Simulation summary

Q: What does r²SCAN give for Ba$_{2}$Ag(PO$_{4}$)$_{2}$ (space group C2/m, No. 12)?
A: The volume is 17 Å3/atom.

Task: estimate the r²SCAN result for Lu$_{7}$BiO$_{12}$ (space group C2/c, No. 15).
Answer: volume 14 Å3/atom

Q: What does r²SCAN give for Sr6Hf4Ti5O24 (space group Cm)?
A: The bulk elastic modulus is 164 GPa.

Task: estimate the r²SCAN result for Sr$_{5}$ZnSn$_{2}$N$_{2}$ (space group P4/mmm, No. 123).
Answer: bulk elastic modulus 48 GPa

Q: What does r2SCAN+U give for BaCr$_{10}$O$_{15}$ (space group Cmce, No. 64)?
A: The enthalpy of formation is -2.3 eV atom⁻¹.

Task: estimate the r²SCAN result for CuVS3 (space group C2221).
Answer: shear modulus μ 10 GPa and modulus of elasticity 24 GPa

Task: estimate the r²SCAN result for a (101) slab of CuAu-type NiPt (remark: on (101), O next to Ni, H to Pt).
Answer: energy barrier for dissociating gaseous H$_{2}$O on the surface (r²SCAN) 0.32 eV, dissociation barrier of adsorbed H$_{2}$O (r2SCAN) 0.83 eV and r²SCAN transition state energy for dissociative chemisorption of H$_{2}$O 0.32 eV

Q: What does HSE give for GeSi$_{8}$ (space group F$\bar{4}$3m, No. 216)?
A: The computed energy band gap is 1.1 eV.

Task: estimate the r²SCAN result for Pb$_{8}$ThZr$_{6}$TcO$_{24}$ (space group R3, No. 146).
Answer: enthalpy of formation -2.6 eV atom⁻¹

Task: estimate the HSE result for silicon ditelluride (SiTe$_{2}$) (space group R3, No. 146).
Answer: computed energy band gap 1.9 eV

Task: estimate the r²SCAN result for LaTh$_{2}$Ru$_{3}$ (space group P2/c, No. 13).
Answer: enthalpy of formation -0.4 eV atom⁻¹

Q: What does r²SCAN give for SrSc$_{3}$HfInCON (space group Cmcm, No. 63)?
A: The ρ$_{calc}$ is 5.84 g/cm^3, the cohesive energy of the solid is 5.76 eV atom⁻¹ and the density of states at the Fermi energy is 0.38 per eV per atom.